Computed values

1. YSc2AgN (P4/mmm): r2SCAN meta-GGA ρ × λ (worst axis) 33.8 ×10⁻¹⁶ Ω m², degree of spin polarization of the current -59 %
2. rhombohedral BiLi6KO6 (R-3m): r²SCAN shifted to the HSE06 gap long-wavelength refractive index 1.83, high-frequency dielectric constant 3.35, refractive index n (λ = 589 nm) 1.88, Δn(λ → ∞) 0.033, birefringence at a wavelength of 589 nm 0.029, Abbe number (ν_d) 21
3. Sr6Bi2O11 (P1): r2SCAN meta-GGA mean Sr Bader volume 17.3 Å³, mean Bi Bader volume 13.9 Å³, mean O Bader volume 16.2 Å³
4. orthorhombic In5Pd2Sr (Immm): r2SCAN meta-GGA shear modulus 29.3 GPa, Young's modulus (Y) 76.5 GPa, Poisson ratio 0.31, D_calc 7.69 g/cm^3, bulk modulus 64.8 GPa, elastic anisotropy (universal index) 0.18
5. tetragonal PaScGe2O8 (I-4m2): r²SCAN + spin-orbit coupling spin splitting of the valence band 0.00 meV, spin splitting Δ_CB 37 meV
6. tetragonal SnIn2Mg9 (P4/mmm): r2SCAN meta-GGA DOS at the Fermi level (SOC included) 0.39 per eV per atom
7. tetragonal ZnPdCaGe2 (I-4m2): r2SCAN meta-GGA reflectivity for light of wavelength 450 nm 46 %, reflectivity for light of wavelength 550 nm 41 %, reflectivity for light of wavelength 633 nm 44 %, reflectivity for light of wavelength 650 nm 43 %
8. tetragonal AlZn2Y2 (P4/mbm): r2SCAN meta-GGA K_0 68 GPa